The (130) surface of HfZr2Ge [P42/n] was studied in r²SCAN, where its work function φ equals 3.6 eV.

Within r²SCAN, hexagonal CsHf$_3$N$_4$ [P$\bar{6}$m2, No. 187] is found to have a shear modulus μ of 90 GPa and an E-modulus of 227 GPa.

A (10$\bar{1}$)-oriented surface of monoclinic K$_2$S$_{16}$W$_7$ [Pc, No. 7] was studied in r²SCAN+rVV10 (remark: may be polar), where its surface energy γ equals 0.7 J/m^2.

V3AgZn2 [Cmme] (no spin) was studied in r²SCAN, where its calculated density equals 7.67 g cm⁻³ and its cohesive energy equals 3.30 eV per atom.

Within r²SCAN, rhombohedral O$_{18}$Sr$_6$Ta$_5$ [R$\bar{3}$, No. 148] is found to have a volume of 13 A^3/atom.

Within r²SCAN, rhombohedral silver tantalate (AgTaO$_3$) [R$\bar{3}$c, No. 167] is found to have a net spin moment of 0.0 μB/atom.

A (105)-oriented surface of tetragonal Ge$_2$Rh$_2$Tm [I4/mmm, No. 139] was studied in r²SCAN, where its surface energy γ equals 1.3 J/m^2.

Within r²SCAN+rVV10, tetragonal GaRbTe$_2$ [I$\bar{4}$2d, No. 122] is found to have an average surface energy γ$_{avg}$ of the Wulff particle of 0.34 J/m^2, a surface area fraction of the dominant form on the equilibrium crystal shape of 31 %, a flatness of the Wulff construction of 1, an equilibrium crystal shape (ECS) elongation of 1.09, a sphericity of the Wulff shape of 0.95 and a formation energy of a 5-nanometer particle of -0.705 eV per atom.

Within r²SCAN, tetragonal GeLaRu [P4/nmm, No. 129] is found to have a B$_0$ of 73 GPa.

Hf3Os2AuHg [Cmmm] was studied in r²SCAN, where its heat of formation equals -0.5 eV per atom.

A (100)-oriented surface of tetragonal K$_2$Si$_4$Zn [P$\bar{4}$m2, No. 115] was studied in r²SCAN, where its surface energy γ equals 0.2 J/m^2.

trigonal HgO$_6$Sb$_2$ [P$\bar{3}$1m, No. 162] (start: r²SCAN) was studied in GW (G0W0 from r²SCAN), where its calculated E$_{gap}$ equals 2.5 eV.

orthorhombic AgK$_2$Se$_4$V [Fddd, No. 70] was studied in HSE06, where its calculated E$_{gap}$ equals 1.9 eV.

monoclinic AlSc$_{12}$Se$_{16}$ [P2/m, No. 10] was studied in r²SCAN, where its calculated density equals 4.71 g cm⁻³, its energy relative to competing phases equals 70 meV per atom, its cohesive energy equals 5.01 eV per atom and its N(E$_F$) equals 0.38 per eV per atom.

cubic CTi$_3$Zn$_3$ [Fd$\bar{3}$m, No. 227] was studied in r²SCAN, where its heat of formation equals -0.5 eV per atom.

trigonal Ba$_2$H$_6$Mg [P$\bar{3}$m1, No. 164] was studied in r²SCAN+rVV10, where its heat of formation equals -0.6 eV per atom.

Within r²SCAN, Rh15Pt9Sn4 [C2/m] is found to have a net spin moment of 0.0 μB/atom.

Within r²SCAN, tetragonal Hg$_2$Pd$_5$Sb [P4/mmm, No. 123] is found to have a B$_0$ of 143 GPa.

Na3Li3Sb2 [P-3m1] was studied in r²SCAN+rVV10, where its B$_0$ equals 26 GPa.

Within r²SCAN, monoclinic sodium zirconium oxide (Na$_2$ZrO$_3$) [C2/m, No. 12] is found to have a B$_0$ of 92 GPa.

Within r²SCAN, a (100)-oriented surface of cubic C$_3$Ta$_4$ [Pm$\bar{3}$m, No. 221] (slab: large) is found to have a DFT-r2SCAN adsorption energy of atomic fluorine of -2.01 eV.

Within r²SCAN, trigonal N$_5$TeZr$_4$ [P$\bar{3}$m1, No. 164] is found to have a volume of 15 A^3/atom.

LiAlTe2 [R3] was studied in r²SCAN+rVV10, where its B$_0$ equals 15 GPa.

Within r²SCAN, monoclinic BeIn$_2$S$_4$Si [P2/c, No. 13] is found to have a calculated density of 3.44 g cm⁻³, an energy relative to competing phases of 130 meV per atom and a cohesive energy of 3.81 eV per atom.